Simulation summary

With the Bethe-Salpeter equation for an X-ray absorption spectrum (on r2SCAN's bands), we obtain for Cl (space group Cmce) a X-ray absorption cross section at the first maximum of the chlorine K edge from the Bethe–Salpeter equation of 0.47 Mb.